DFT results

Q: What does BEEF-vdW give for PdCuIn2 (P-6m2)?
A: The volume per atom is 19 A^3/atom.

Task: estimate the HSE06 result for a sheet of SnMgSSe (in-plane εxx = εyy = +1.5%) (remark: doubtful).
Answer: electron affinity (EA) 4.2 eV

Q: What does sX-LDA give for carbon dioxide (CO2) (P42/mnm) (under 1 GPa)?
A: The electron effective mass m* is 0.67 m_0.

Q: What does HSE06 give for Cs4CrGeBr12 (R-3m)?
A: The mean density of states in a window of roughly ±0.4 eV centred on EF is 0.514 states/eV per atom, the spin polarisation near the Fermi level is 39.31 % and the highest spin magnetic moment among all atomic sites is 2.850 Bohr magnetons.